* bismuth orthoniobate (BiNbO4) (#36), (110)-oriented surface, 3.8 Å slab: HSE06 hybrid DFT ionisation energy 7.9 eV
* K2PtH4(100) slab (#136), 11.1 Å slab: r2SCAN meta-GGA ionisation energy 4.9 eV
* Ga2AlBAs4(010) slab (#8), 9.6 Å slab: r2SCAN meta-GGA ionisation energy 5.2 eV
* barium triselenide (BaSe3) (#63), (001)-oriented surface, 8.8 Å slab: DFT (PBEsol) ionisation energy 4.3 eV
* alpha-cristobalite silicon dioxide(101) slab (#92), 12.3 Å slab: v2-sregTM ionisation energy 8.4 eV; vs experiment: SiO2 (amorphous): ionisation energy = 9.4 eV
* Pt2S3Se (#10), two-dimensional crystal, 1-layer-thick film: rMS-RPBEl ionisation energy 6.0 eV
* Y4N2STe2(110) slab (#12), 11.1 Å slab: r2SCAN+D3(BJ) ionisation energy 5.0 eV
* MoGaO3 (C2/c), (010) surface, 9.1 Å film: r2SCAN+rVV10 (remark: not the ground state; doubtful: the run may have ended in a false, metastable or unconverged electronic or spin state) ionisation energy 5.0 eV